Calculated properties

hybrid DFT (HSE06) run on N on O's site near the interface of amorphous SiO2 on amorphous InGaZnO4, 6.3 Å into the amorphous InGaZnO4 from interface 2 (remark: one site in one model; a metastable level; the glass itself may hold the carrier; includes a wider rearrangement of the stack; this method missed its lab check) finished: ε(+2/+1) − E_VBM, a-InGaZnO₄ = 2.39 eV
r²SCAN on HSE06 geometries run on alpha-Al2O3 (R-3c), C on Al's site next to C on O's site, charge 0, spin 1/2, about C1 symmetry, nucleus: O with 1 C at 1.36 Å and 3 Al at 1.93 to 2.23 Å, 2.36 Å from the atom with the most spin finished: ¹⁷O NQCC = -8.69 MHz, spin density integrated over the atom's Voronoi cell = 0.023 electrons
r²SCAN+rVV10 run on alpha-cristobalite SiO₂ (101) surface, single silanol coverage 4.9 /nm², reaction Hf-O-H* + ZrCl4 → Hf-O-ZrCl3* + HCl (next cycle's ligand exchange; following O-H* + HfCl4 → O-HfCl3* + HCl and then O-HfCl3* + H2O → O-HfCl2(OH)* + HCl and then O-HfCl2(OH)* + H2O → O-HfCl(OH)2* + HCl and then O-HfCl(OH)2* + H2O → O-Hf(OH)3* + HCl; the grafted Hf is bonded to one O and one OH of the surface), 1.63 nm² supercell finished: Zr-O bond length of the newly formed bond in the product = 1.89 angstrom
HSE06 at r²SCAN's lattice run on zinc blende GaAs, carbon interstitial (Cᵢ), charge 0, Cs but nearly C2v symmetry, local vibrational mode: the highest of 2, mainly a stretch of As-C (remark: the ground state's spin is unsure) finished: ω_harm (64-site cell, 1 k-point) = 791 cm⁻¹
harmonic transition-state theory on RPBE//rev-vdW-DF2 run on SiH₂Cl₂* → SiH₂Cl* + Cl* on CoSi₂(111), Si-terminated, 0.7 iPr-DAD nm⁻² precoverage, 1.49 nm² cell, iPr-dad: 1,4-diisopropyl-1,4-diazabutadiene (remark: the reactant is unbound in this method, so this means little) finished: log10 of the rate constant of the forward reaction in s⁻¹ at 200 °C = 3.8, log10 of the rate constant of the forward reaction in s⁻¹ at 300 °C = 5.2, log10 of the rate constant of the forward reaction in s⁻¹ at 400 °C = 6.2
DFT (r2SCAN) run on ZrHfO₄ (#7), hafnium-site gold (AuHf), total spin moment of 1 μB in the 0 charge state and 0 μB in the -1 charge state (remark: such energies were too low in their lab check) finished: E_em^vert (e⁻ capture, initial q = 0) = 2.51 eV
HSE06 ΔSCF on r²SCAN+rVV10 geometries run on fluorinated bixbyite In₂O₃(111) with a bridging fluorine density of 3.4 × 10¹⁴ cm⁻², O atom (in C5H7O2; bonded to C, and to In of the surface; one of 2 alike) of reacted acetylacetone (enol) (split into C5H7O2 (on In) and H (on O)), at a coverage of 0.56/nm² (remark: its lab check passed, but had no case like this; other products may be lower) finished: E_B(O 1s) (adsorbate-free surface E_vac = 0, calibrated to one experimental line) = 536.80 eV, O 1s binding energy shift relative to the substrate peak = 1.43 eV
r²SCAN+rVV10 run on bare (100)-oriented copper surface, surface Cu atom (bonded to 8 Cu, and to Mg of the adsorbate; level with the adsorbate-free surface's top heavy atom; one of 4 alike) beside reacted MgCp2 (split into C5H5Mg (on Cu) and C5H5 (on Cu)), at a coverage of 0.99/nm² (remark: other products may be lower) finished: minimum Cu–Cu bond length = 2.44 angstrom, length of the longest copper–copper bond = 2.52 angstrom, length of the Cu-Mg bond to the adsorbed species = 2.78 angstrom
RPBE//rev-vdW-DF2 run on the reaction MoOCl4* + Al* → MoOCl3* + AlCl* on Mo(110) precovered with 14.3 Al per nm², 1.12 nm² cell (remark: only an estimate, as no saddle converged; the clean surface's value is doubtful) finished: coverage-induced shift of the transition-state energy from its clean-surface value, both relative to the gas phase = 2.41 eV
r²SCAN+rVV10//rev-vdW-DF2 run on NH₃* on hfac-precovered Rh(211) (1.7 hfac/nm²), 1.78 nm² cell, hfac: hexafluoroacetylacetonate (remark: the same calculation in rev-vdW-DF2 missed its lab check on clean surfaces; the layer has a lower arrangement that the search missed; the search may have missed a lower arrangement of the layer; the slab's lower magnetic state isn't used) finished: binding energy to the surface (negative if bound) = -1.78 eV
LAK on r²SCAN geometries run on a-InGaZnO₄ (cooling rate 3 K/ps), O atom (bonded to 1 In, 1 Ga and 1 Zn; 2.75 Å from the defect) at an O vacancy holding one H (charge -1; as H on metal; the missing O was bonded to 1 In, 1 Ga and 1 Zn; nearest metals Ga at 1.6 Å, In at 1.9 Å, Zn at 1.9 Å, Ga at 3.2 Å and In at 3.5 Å) (remark: such values missed their lab check; a learned potential made the glass; metals trap two of the electrons, and in HSE06 such forms are almost never as stable as charge +1; includes a lasting rearrangement of the glass) finished: nuclear quadrupole coupling constant C_Q of ¹⁷O = 4.26 MHz
hybrid DFT (HSE06) run on rutile GeO₂ (#136), germanium-site iridium (IrGe), charge 0, spin 1/2, about D2h symmetry, nucleus: O with 2 Ge at 1.88 Å and 1 Ir at 1.94 Å, 1.94 Å from the atom with the most spin, mean of 2 alike finished: ¹⁷O Fermi contact term = -6.72 MHz, electron–nuclear dipolar coupling constant T for ¹⁷O (A∥ = A_iso + 2T) = -14.9 MHz, ¹⁷O NQCC = 6.88 MHz, asymmetry parameter η = 0.27, spin density integrated over the atom's Voronoi cell = 0.087 electrons, integrated s spin density inside the atomic PAW sphere = 0.001 electrons
a collision-limit estimate on ωB97M(2)//PBE0-D3(BJ) run on the gas-phase reaction YCp2Br → YCp2 + Br (remark: not checked against measurements) finished: log10 of the upper-bound first-order rate constant (s⁻¹) in the high-pressure limit at 200 °C = -35.6, log10 of the upper-bound first-order rate constant (s⁻¹) in the high-pressure limit at 300 °C = -26.5, log10 of the upper-bound first-order rate constant (s⁻¹) in the high-pressure limit at 400 °C = -20.1
RPBE on r²SCAN geometries run on MoC (P-6m2), Si on Mo's site, rich limits set by the pure elements or spontaneous vacancies, ignoring other compounds (remark: not checked against measurements) finished: defect formation energy of dissolved Si, Mo-rich chemical potentials, bulk Si reference = 3.87 eV, defect formation energy of dissolved Si, C-rich chemical potentials, bulk Si reference = 3.51 eV
DFT (r2SCAN) run on an extra Sb atom in amorphous Ta50C25N25, relaxed from the largest voids, mean over sites (remark: this method missed its lab check; a learned potential made the glass; other atoms move most in some hops; single hops understate the barrier to diffusion) finished: activation energy of the lowest-barrier elementary jump = 2.39 eV, E_sol at the saddle point of the easiest hop, referenced to bulk Sb = 4.61 eV
transition-state theory with Eckart tunneling on PBE0-D3(BJ)//ωB97X-D3(BJ) run on gas-phase oxidative addition Mo(EtCp)2 + HCl → MoH(EtCp)2Cl (remark: the same calculation in ωB97M-V missed its lab check on rates; needs a change of spin, so may be far slower; may be far slower at low pressure) finished: triplet-channel log₁₀[k_∞(100 °C)/(cm³ molecule⁻¹ s⁻¹)] = -12.8, triplet-channel log₁₀[k_∞(200 °C)/(cm³ molecule⁻¹ s⁻¹)] = -12.9, triplet-channel log₁₀[k_∞(300 °C)/(cm³ molecule⁻¹ s⁻¹)] = -12.9, triplet-channel log₁₀[k_∞(400 °C)/(cm³ molecule⁻¹ s⁻¹)] = -13.0